Calculated properties

## MgCd4Zn3S8 in Pm, In substituting for Cd (site 3 of 4), 1 in 8
r²SCAN+D3(BJ)+SOC results
calculated widest gap in the density of states around E_F: 1.555 eV
calculated energy gap between occupied and unoccupied states: 0.000 eV

## CmPd3 in #221, Va_Pd[0], periodic cell with 32 atoms
DFT-PBEsol results
remark: doubtful
average DOS within approximately ±0.4 eV of the Fermi level: 0.576 states/eV per atom

## AgCd2InS4 in #121, Pb_In, 1/5 substitution
DFT-PBEsol results
substitutional energy: 1.38 eV

## SnSSe in #186, Sb_S, 1/8 substitution
DFT-r2SCAN results
calculated energy gap between occupied and unoccupied states: 0.000 eV

## HfTa2C2 in #71
DFT (LDA) results
average DOS within approximately ±0.4 eV of the Fermi level: 0.315 states/eV per atom

## Fe9CoPt2 in #123, Al_Fe (site 1 of 4), 1/18 substitution
DFT-PBEsol results
substitutional energy: -1.31 eV

## BaMgO2 in #62
DFT-PBEsol results
mean atomic volume: 15.4 Å³ per atom

## MgCdZn4O6, film with its surfaces parallel to the (100) planes, thickness ≈ 13 Å, indexed as {001} in the underlying tetragonal cell, Cu substituted for the outermost Zn
DFT-r2SCAN results
remark: doubtful
workfunction: 5.37 eV

## V3Mo4 in #148
r²SCAN+SOC results
average DOS within approximately ±0.4 eV of the Fermi level: 0.722 states/eV per atom

## (0001) U2N3 surface in #164, 5.7 Å thick film
DFT-PBEsol results
mean nearest-neighbor separation: 2.273 angstrom
slab thickness between the outermost nuclei: 4.011 angstrom
minimum distance between any two atoms: 2.217 angstrom

## La4YAu5 in #123
TM results
average DOS within approximately ±0.2 eV of the Fermi level: 0.939 states/eV per atom

## VH4O2Cl2 in C2/m
DFT-r2SCAN results
remark: not the ground state
E_f: -1.28 eV atom⁻¹